Calculated properties

monoclinic HfO₂ in P2₁/c, complex formed by a fluorine-for-oxygen substitution and a zirconium-for-hafnium substitution, charge 0, spin 1/2, on the O site with 3 Hf at a mean 2.08 Å, about C1 symmetry, nucleus: Hf with 7 O at 2.05 to 2.25 Å, 3.36 Å from the atom with the most spin by r²SCAN on HSE06 geometries → atomic spin population (Voronoi partitioning) 0.027 electrons